Simulation summary

* ZnCuLa₄(110) surface (space group P4/mmm), 7.9 Å thick layer: GGA-PBEsol surface energy 0.9 J/m²
* TlCsTeSe₂(010) surface (space group C2/m), 8.1 Å thick layer: HISS (remark: doubtful: it includes the strain energy of another functional's geometry) surface energy 0.2 J/m²
* FeSrO₆I (space group P312), Cl(I), site fraction 1/6: r²SCAN+rVV10 (remark: not the ground state) net spin moment of the cell 30 μB, largest spin moment on one atom 4.045 μB
* rock-salt indium phosphide: OFR2 density of states within about 0.4 eV of the Fermi level 0.504 states/eV per atom
* Ga2Al3P4As (space group Imm2), (010) surface, 7.8 Å film: GGA-PBEsol computed smallest direct gap 1.587 eV
* ZrGe2O6 (space group P-31m): r²SCAN hole mass (harmonic mean over directions) 1.918 m_e
* PtCoSr₂O₆(100) surface (space group I4/m), 5.2 Å thick layer: HSE (remark: doubtful) computed band gap 1.0 eV
* Mg₂BaS₃(010) surface (space group Immm), 7.7 Å thick layer: WC (remark: doubtful: it includes the strain energy of another functional's geometry) surface energy 0.6 J/m²
* Ga6Se5S (space group P3m1), neutral Se interstitial, 36-atom cell, from the pure elements: LDA (remark: doubtful: it includes the strain energy of another functional's geometry) formation energy 1.5 eV
* CaF2-type uranium dinitride, C(N), site fraction 1/32: HSE computed widest gap near the Fermi level 1.310 eV, computed gap between filled and empty levels 0.000 eV
* Ga2AlAsSb2 (space group Pm), neutral Al vacancy (next to 1 As and 3 Sb), 24-atom cell: r²SCAN mean outward shift of the defect site's first shell of neighbours -0.180 Å, largest shift of a host atom 0.273 Å
* Pd4AuIn (space group C2/m), (010) surface, 5.9 Å film: HSE work function 4.7 eV
* ZnKRbSi (space group Amm2): GGA-PBEsol formation energy 0.0 eV per atom
* AlPt₅(10-10) surface (space group P-62m), 8.3 Å thick layer: TASK computed band gap 0.0 eV
* Au7Al5 (space group C2/m), Ag substituting for Au (next to 4 Al and 9 Au), 1 in 21: r²SCAN+SOC density of states within about 0.4 eV of the Fermi level 0.255 states/eV per atom
* Cu2ZnSiSTe3 (space group Cm): r²SCAN computed widest gap near the Fermi level 0.566 eV, computed gap between filled and empty levels 0.566 eV
* VMnCsCl₆ (space group P312), neutral native vanadium interstitial, supercell size: 27 atoms, reference: pure elements: r²SCAN (remark: doubtful: the run may have ended in a false, metastable or unconverged electronic or spin state) formation energy -1.2 eV
* RhMo₂Ta₃, thin (010)-oriented layer, parent-cubic {110} orientation, thickness of about 13 Å, with replacement of the outermost molybdenum by tungsten: GGA-PBEsol mean distance to the nearest neighbour 2.709 Å, height between the outermost atoms 11.10 Å, distance from a replaced site to the nearest atom of the rest of the film 2.659 Å
* Ca8Y (space group I4/mmm), neutral O interstitial, 27-atom cell: r²SCAN largest shift of a host atom 0.426 Å
* VMoF6 (space group R-3), (10-10) surface, 4.5 Å film: PET-OMat-S (machine-learned potential) surface energy 0.6 J/m²
* Sr₄BaO₅ (space group C2/m): r²SCAN formation energy -2.9 eV per atom
* ZnCu₅Mg₄ (space group P4/mmm): SOGGA density of states within about 0.4 eV of the Fermi level 0.285 states/eV per atom
* Sn₂Cd₂P₃Sb (space group C2): HSEsol computed widest gap near the Fermi level 0.828 eV, computed gap between filled and empty levels 0.828 eV
* GaMnB (space group Cmmm): GGA-PBEsol lowest optical phonon at the zone centre (negative if imaginary) 67.46 cm⁻¹
* Hg₃S₂Se (space group P3m1): GGA-PBEsol volume 26 Å³ per atom
* Bi₂CaO₄ (space group C2/m): LDA volume 16 Å³ per atom
* In4Ga2ScAlO12 (space group P1): mBJ computed band gap 3.5 eV
* ZnPdIr₂Sc₄ (space group R-3m), Pd(Zn)⁰, supercell of 32 atoms: HSE density of states within about 0.4 eV of the Fermi level 0.389 states/eV per atom
* RbTeF₆, thin (11-20)-oriented layer, thickness ≈ 8 Å, indices referred to the ordered cell, Br substituted for the outermost F: HSE computed band gap 0.0 eV
* cesium diuranate (space group C2/m), V(U)⁰, supercell of 33 atoms: TASK (remark: doubtful) net spin moment of the cell 0.003 μB
* RhIrRuZr (space group Pmmm): mBEEF (remark: doubtful: it includes the strain energy of another functional's geometry) energy of mixing from ZrRuIr2 and ZrRuRh2 in the P4/mmm structure -3.628 meV/atom
* Mg2La8In (space group C2/m), (001) surface, 7.6 Å film: r²SCAN+SOC density of states within about 0.2 eV of the Fermi level 1.205 states/eV per atom